alpha-quartz SiO2 [P3221], Ga on Si's site next to interstitial H, charge +1, spin 1/2, about C1 symmetry, nucleus: O with 1 Si at 1.70 Å and 1 Ga at 1.91 Å, with the most spin | hybrid DFT (HSE06) (remark: HSE06, which gave the structure, may spread the hole too far) | ¹⁷O isotropic hyperfine coupling constant -50.0 MHz | ¹⁷O anisotropic HFCC A_aniso (A∥ = A_iso + 2A_aniso) -121 MHz | nuclear quadrupole coupling constant of ¹⁷O -12.5 MHz | quadrupolar asymmetry parameter ηQ 0.68 | net spin within the atom's Voronoi cell 0.801 electrons | integrated s spin density inside the atomic PAW sphere 0.012 electrons
α-Al2O3 [R-3c], C on Al's site next to interstitial O, charge 0, spin 1/2, about C1 symmetry, nucleus: O with 1 C at 1.20 Å, part of the defect, 1.84 Å from the atom with the most spin | hybrid DFT (HSE06) (remark: this charge is never the stable one) | ¹⁷O isotropic hyperfine coupling constant -135 MHz | ¹⁷O anisotropic HFCC A_aniso (A∥ = A_iso + 2A_aniso) -46.8 MHz | nuclear quadrupole coupling constant of ¹⁷O 8.37 MHz | quadrupolar asymmetry parameter ηQ 0.47 | net spin within the atom's Voronoi cell 0.244 electrons | integrated s spin density inside the atomic PAW sphere 0.017 electrons
ZrSiO4 (zirconium silicate) [I41/amd, no. 141], O vacancy, charge -1, spin 1/2, about Cs symmetry, nucleus: O with 1 Si at 1.68 Å and 2 Zr at 2.16 to 2.21 Å, 4.36 Å from the atom with the most spin | PBEsol on HSE06 geometries | ¹⁷O isotropic hyperfine coupling constant 2.67 MHz | ¹⁷O anisotropic HFCC A_aniso (A∥ = A_iso + 2A_aniso) 0.18 MHz | nuclear quadrupole coupling constant of ¹⁷O -2.46 MHz | net spin within the atom's Voronoi cell 0.003 electrons
monoclinic hafnium oxide [P21/c, no. 14], oxygen divacancy, charge -3, spin 1/2, on the O site with 4 Hf at a mean 2.20 Å and the O site with 4 Hf at a mean 2.20 Å, about Ci symmetry, nucleus: O with 3 Hf at 2.03 to 2.15 Å, 3.58 Å from the atom with the most spin, mean of 2 alike | hybrid DFT (HSE06) | ¹⁷O isotropic hyperfine coupling constant -3.48 MHz | ¹⁷O anisotropic HFCC A_aniso (A∥ = A_iso + 2A_aniso) -0.72 MHz | nuclear quadrupole coupling constant of ¹⁷O -0.82 MHz | quadrupolar asymmetry parameter ηQ 0.69 | net spin within the atom's Voronoi cell 0.014 electrons | Np↑ − Np↓ in the atom's PAW sphere 0.002 electrons
InGaZnO4 (IGZO) [P2/m, no. 10], Zn antisite on the In site, Ga and Zn ordered in rows, charge 0, spin 1/2, on the In site with 6 O at a mean 2.19 Å, about C2h symmetry, nucleus: O with 1 Ga at 1.90 Å and 2 In at 2.16 Å, 2.82 Å from the atom with the most spin, mean of 2 alike | hybrid DFT (HSE06) | ¹⁷O isotropic hyperfine coupling constant 5.76 MHz | ¹⁷O anisotropic HFCC A_aniso (A∥ = A_iso + 2A_aniso) 0.23 MHz | nuclear quadrupole coupling constant of ¹⁷O -2.42 MHz | quadrupolar asymmetry parameter ηQ 0.80 | net spin within the atom's Voronoi cell -0.005 electrons | integrated s spin density inside the atomic PAW sphere -0.001 electrons
monoclinic ZrO2 [P21/c], interstitial Zr, charge -1, spin 1/2, about C1 symmetry, nucleus: O with 5 Zr at 2.12 to 2.34 Å, 4.71 Å from the atom with the most spin | r²SCAN on HSE06 geometries (remark: in a test radical the isotropic part was over 25% off the all-electron value) | ¹⁷O isotropic hyperfine coupling constant -16.1 MHz | ¹⁷O anisotropic HFCC A_aniso (A∥ = A_iso + 2A_aniso) -1.26 MHz
ordered Hf0.5Zr0.5O2 [Pc, no. 7], Si on the Hf site, polar orthorhombic phase, Hf and Zr in alternate (001) planes, charge +1, spin 1/2, about C1 symmetry, nucleus: O with 1 Hf at 2.04 Å, 1 Zr at 2.14 Å and 1 O at 2.31 Å, with the most spin | PBEsol on HSE06 geometries | ¹⁷O isotropic hyperfine coupling constant -23.4 MHz | ¹⁷O anisotropic HFCC A_aniso (A∥ = A_iso + 2A_aniso) -87.3 MHz | nuclear quadrupole coupling constant of ¹⁷O -9.02 MHz | net spin within the atom's Voronoi cell 0.580 electrons
ZnO (zinc oxide), O interstitial, charge +1, spin 1/2, about C1 symmetry, nucleus: O with 4 Zn at 1.93 to 1.99 Å, 2.7 Å from the atom with the most spin | hybrid DFT (HSE06) | ¹⁷O isotropic hyperfine coupling constant -3.43 MHz | ¹⁷O anisotropic HFCC A_aniso (A∥ = A_iso + 2A_aniso) -2.78 MHz | nuclear quadrupole coupling constant of ¹⁷O -1.22 MHz | quadrupolar asymmetry parameter ηQ 0.76 | net spin within the atom's Voronoi cell 0.014 electrons | integrated s spin density inside the atomic PAW sphere 0.001 electrons
hexagonal germanium dioxide, oxygen divacancy, charge -1, spin 1/2, about C2 symmetry, nucleus: O with 2 Ge at 1.73 to 1.75 Å, 6.28 Å from the atom with the most spin, mean of 2 alike | r²SCAN on HSE06 geometries (remark: in a test radical the isotropic part was over 25% off the all-electron value) | ¹⁷O isotropic hyperfine coupling constant -6.45 MHz | ¹⁷O anisotropic HFCC A_aniso (A∥ = A_iso + 2A_aniso) -0.57 MHz
4H-silicon carbide, pair made of O on the C site and F in an interstitial position, 4H polytype, charge 0, spin 1/2, on the quasi-cubic site of C, about Cs symmetry, nucleus: O with 2 Si at 1.63 Å, part of the defect, 2.94 Å from the atom with the most spin | DD-PBE0 on HSE06 geometries | ¹⁷O isotropic hyperfine coupling constant -30.8 MHz | ¹⁷O anisotropic HFCC A_aniso (A∥ = A_iso + 2A_aniso) -0.43 MHz | nuclear quadrupole coupling constant of ¹⁷O -5.85 MHz | net spin within the atom's Voronoi cell 0.011 electrons
beta-Ga2O3 [C2/m], vacancy of Ga, charge -1, spin 1, on the Ga site with 4 O at a mean 1.84 Å, about C2h symmetry, nucleus: O with 4 Ga at 1.88 to 2.10 Å, 2.74 Å from the atom with the most spin, mean of 4 alike | hybrid DFT (HSE06) | ¹⁷O isotropic hyperfine coupling constant -2.22 MHz | ¹⁷O anisotropic HFCC A_aniso (A∥ = A_iso + 2A_aniso) -2.38 MHz | nuclear quadrupole coupling constant of ¹⁷O -2.28 MHz | quadrupolar asymmetry parameter ηQ 0.40 | net spin within the atom's Voronoi cell 0.024 electrons | integrated s spin density inside the atomic PAW sphere 0.001 electrons
HfSiO4 [I41/amd], Si on Hf's site, charge +2, spin 1, about C1 symmetry, nucleus: O with 1 Si at 1.64 Å and 2 Hf at 2.15 to 2.23 Å, 4.46 Å from the atom with the most spin | hybrid DFT (HSE06) (remark: a lower, rearranged state exists) | ¹⁷O isotropic hyperfine coupling constant -8.94 MHz | ¹⁷O anisotropic HFCC A_aniso (A∥ = A_iso + 2A_aniso) -9.09 MHz | net spin within the atom's Voronoi cell 0.103 electrons | integrated s spin density inside the atomic PAW sphere 0.003 electrons | Np↑ − Np↓ in the atom's PAW sphere 0.092 electrons